Q: What does transition-state theory on r2SCAN+rVV10 give for (2,4-dimethylpentadienyl)(ethylcyclopentadienyl)ruthenium adsorbed on a full inhibitor layer of (dimethylamino)trimethylsilane (bound by SiMe3(NMe2) + H* → SiC3H9* + C2H7N; 0.7 per nm²) on amorphous SiO₂ with a methylated surface, used as a model of SiOCH, having 2.8 Si-CH₃ and 1.4 OH per square nanometer (1.45 nm² cell) (remark: not checked against measurements; one patch of a glass that a learned potential made; the slab may have a lower form; with estimated vibrations)?
A: The log10 of the rate constant of molecular desorption in s⁻¹ (150 °C) is 11.9.